optB88-vdW//rev-vdW-DF2 predicts that the surface step CH₂CH* → CH₂* + CH* on aluminum/copper-terminated θ-CuAl₂(101) (remark: not checked against measurements) has a reaction energy (each species adsorbed separately) of 0.64 eV.

PBE0-D3(BJ) on r2SCAN+rVV10 geometries predicts that the reaction Se-Se + HBr → Se-Br + H-Se of one molecule with one Se-Se bond in amorphous GeSe₂ network (at one 2.41 Å bond picked for a low transition state, with the attacked Se bonded to 1 Ge and 1 Se, and the leaving Se to 1 Ge and 1 Se at an angle of 86° to the bond) (remark: the same calculation in r2SCAN+rVV10 missed its lab check on reaction energies; a learned potential made the glass) has a reaction energy (from the free gas and the empty glass, negative if favourable) of 0.47 eV.

r2SCAN+rVV10//rev-vdW-DF2 predicts that the elementary step *SiHCl₂ → *SiCl₂ + *H on tetragonal-phase MoSi₂(110) with mixed Mo/Si termination (remark: not checked against measurements) has a reaction energy (each species adsorbed separately) of -0.07 eV.

r2SCAN+rVV10//rev-vdW-DF2 predicts that the Langmuir–Hinshelwood step cyclo[C(CH₂CH₃)CH(O)CHCHCH](a) + O(a) → cyclo[C(CHCH₃)CH(O)CHCHCH](a) + OH(a) over Rh(100) (remark: not checked against measurements) has a reaction energy (each species adsorbed separately) of -0.16 eV.

HSE06-D3(BJ)//r2SCAN+rVV10 gives the etch step (*Si)2SiBr2 + H2O(g) → (*Si)SiBr2(OH) + *SiH (H2O breaking the Si-Si back bond; once the site has reacted with 1 Br2) on (2×1)-reconstructed Si(100) surface with each dimer atom capped by a single Br (1.18 nm² supercell) (remark: not checked against measurements; includes the strain of a crowded layer; one ligand starts as a bridge to another atom; other bonds change too) a reaction energy (from the separated reactants to the product) of -1.26 eV.

r2SCAN+rVV10//rev-vdW-DF2 predicts that the reaction Cu(P(CH3)3)(Cp)* + H* → Cu(P(CH3)3)* + CpH* on Al/Cu-terminated η2-CuAl(001) (axes b < c < a) (remark: this method puts whole depositions too far uphill) has a reaction energy (each species adsorbed separately) of -0.99 eV.

optB88-vdW//rev-vdW-DF2 predicts that the reaction AlCl2F* → AlCl2* + F* on Al-terminated D023-ZrAl3(110) (remark: this method puts whole depositions too far uphill) has a reaction energy (each species adsorbed separately) of 0.29 eV.

rev-vdW-DF2 predicts that the reaction H2* + I* → HI* + H* on Al-terminated Al3Ta(110) precovered with 6.5 I per nm² (1.4 nm² surface supercell) (remark: not checked against measurements; the layer rearranges into a higher form than its reference, and a lower one may exist; an adsorbed state may be short-lived; the surface itself rearranges; the layer rearranges into a lower form than its reference; the layer has a lower arrangement that the search missed) has a reaction energy (each species adsorbed separately) of 0.05 eV.

optB88-vdW//rev-vdW-DF2 gives the reaction HCl* → Cl* + H* on Si-terminated NbSi2(10-12) precovered with 3.9 SiCl per nm² (1.53 nm² cell) (remark: not checked against measurements) a reaction energy (each species adsorbed separately) of -0.80 eV.

RPBE//r2SCAN+rVV10 predicts that the ligand transfer Cl* + Sn(acac)2 → acac* + SnCl(acac), which hands acac to a top Cu atom (originally bonded to 4 Cl) on (001) CuCl₂ surface (surface unit cell of 1.67 nm²) (remark: not checked against measurements; a lower magnetic state may exist; its electronic state is in doubt; the product has a lower form) has a reaction energy (from the separated reactants to the separated products) of 1.34 eV.

rev-vdW-DF2 predicts that the decomposition of SiH₃N(CH₃)₂* into SiH₂N(CH₃)₂* and H* over Ni/Si-terminated NiSi(010) (lattice constants ordered b < a < c) (remark: not checked against measurements) has a reaction energy (each species adsorbed separately) of -0.72 eV.

optB88-vdW//rev-vdW-DF2 predicts that the elementary step cyclo[CH(SiCl₃)CHCHCHCH]* → C5H5* + SiCl₃* on HfSi(210) (Si termination, cell axes b < c < a) (remark: not checked against measurements) has a reaction energy (each species adsorbed separately) of -2.10 eV.